Calculated properties

Ba₄Sr₄Ca₅ (space group No. 87) by r2SCAN -> bulk modulus 12 GPa
La₃Ni₂Ir₇ (space group No. 166) by r2SCAN -> nearest neighbours (Ni–Ir) 2.52 Å, nearest neighbours (Ir–Ir) 2.67 Å, nearest neighbours (La–Ni) 3.09 Å, nearest neighbours (La–Ir) 3.11 Å
TlSnVI6 (space group P312), 119Sn Mössbauer spectrum by r2SCAN+rVV10 -> isomer shift against CaSnO3 or SnO2 (Sn) 3.23 mm/s, quadrupole splitting (Sn) -0.09 mm/s, field gradient Vzz (Sn) 1.05 ×10²¹ V/m², field gradient's asymmetry (Sn) 0.00
Rb₃Ta₂AsS₁₁ (space group No. 9) by r2SCAN+rVV10 shifted to the HSE06 gap -> refractive index at 589 nm (along b) 2.40, refractive index at 589 nm (at 44° from c) 2.46, refractive index at 589 nm (at 34° from a) 2.71
Li₂CdUCl₈ (space group No. 10) by r2SCAN+U -> magnetisation 0.078 T
Ag₇Zn₃ (space group No. 12) by r2SCAN -> mean interband ε2 from 800 to 2500 nm 19
BaCu₅AuP₂ (space group No. 123) by r2SCAN -> computed band gap with spin-orbit coupling 0.00 eV
CaSc₅Al₃ (space group No. 193) by r2SCAN -> energy of formation -0.30 eV/atom
Sc₄MgC₂S (space group No. 187) by r2SCAN -> net moment 0.09 μB/atom
ErNbO4 (space group C2/c) by r2SCAN -> electrons per atom (filled shells, Er 5d) 1.1, band centre from the valence band top (filled shells, Er 5d) -2.96 eV, electrons per atom (filled shells, Nb 4d) 2.5, band centre from the valence band top (filled shells, Nb 4d) -3.47 eV, electrons per atom (filled shells, O 2p) 4.8, band centre from the valence band top (filled shells, O 2p) -2.17 eV
HfGeSe6 (space group C2/m) by r2SCAN+rVV10 -> nearest neighbours (Se–Se) 2.40 Å, nearest neighbours (Ge–Se) 2.49 Å, nearest neighbours (Hf–Se) 2.68 Å
Sr3LaTe4 (space group Cmmm) by r2SCAN+rVV10 -> plasma frequency 2.84 eV, rms Fermi velocity 6.05 ×10⁵ m/s, resistivity times mean free path 37.2 ×10⁻¹⁶ Ω m², lowest plasma frequency 2.67 eV, highest plasma frequency 2.99 eV, resistivity times mean free path along best axis 34.3 ×10⁻¹⁶ Ω m²
Eu₆OsO₁₂ (space group No. 148) by r2SCAN -> mean Bader basin volume (Eu) 15.3 Å³, mean Bader basin volume (Os) 10.3 Å³, mean Bader basin volume (O) 14.1 Å³
C₉H₇ClN₂S₂ (space group No. 4) by r2SCAN+rVV10 -> mean Bader basin volume (C) 9.8 Å³, mean Bader basin volume (H) 6.6 Å³, mean Bader basin volume (N) 16.4 Å³, mean Bader basin volume (S) 23.8 Å³, mean Bader basin volume (Cl) 30.0 Å³
KTlHgSnTe₄ (space group No. 23) by r2SCAN+rVV10 -> electron mass (along a) 0.16 m_e, electron mass (along b) 0.30 m_e, electron mass (along c) 0.51 m_e
Li₃CaCoN₃ (space group No. 148) by r2SCAN -> field gradient Vzz (Li) -0.11 ×10²¹ V/m², field gradient's asymmetry (Li) 0.09, quadrupole coupling size (Li) 0.108 MHz, highest NQR line (Li) 0.054 MHz, field gradient Vzz (Ca) -1.95 ×10²¹ V/m², field gradient's asymmetry (Ca) 0.00